DFT results

[r2SCAN+rVV10] ordered WS₁.₅Se₀.₅ (C2/m, monoclinic), Bi_W center (next to 4 S and 2 Se), 1 in 8 (remark: doubtful): total spin moment per cell = 0.001 Bohr magnetons, maximum spin magnetic moment on a single atom = 0.000 Bohr magnetons